Crystal  Functional  Remark  ΔE_diss(0 K) [eV]
gas-phase dissociation CoCp(PH3) → Co(PH3) + Cp  B2GP-PLYP-D3(BJ)//ωB97X-D3(BJ)  not checked against measurements; a ground state's spin is unsure  4.07
removal of NH2 from gaseous ZnH(NH2) to leave ZnH  ωB97M-V//ωB97X-D3(BJ)  not checked against measurements  3.63
removal of NH2 from gaseous ReO(NH2) to leave ReO  CCSD(T)//ωB97X-D3(BJ)  not checked against measurements; some of this molecule's thresholds have a large triples correction; a ground state's spin is unsure; lacks the spin-orbit correction  4.11
gas-phase dissociation InMe(OMe) → InMe + OCH3  r2SCAN-D4//ωB97X-D3(BJ)  not checked against measurements  1.89
gas-phase dissociation In(EtCp)Me → In(EtCp) + CH3  r2SCAN-D4//ωB97X-D3(BJ)  not checked against measurements  0.23
CClBrI2 → CClI2 + Br (gas phase)  CCSD(T)//ωB97X-D3(BJ)  not checked against measurements  2.19
S(O)H → SO + H (gas phase)  PBE0-D3(BJ)//ωB97X-D3(BJ)  not checked against measurements  2.44
gas-phase dissociation InMe(OH)2 → In(OH)2 + CH3  B2GP-PLYP-D3(BJ)//ωB97X-D3(BJ)  not checked against measurements  2.60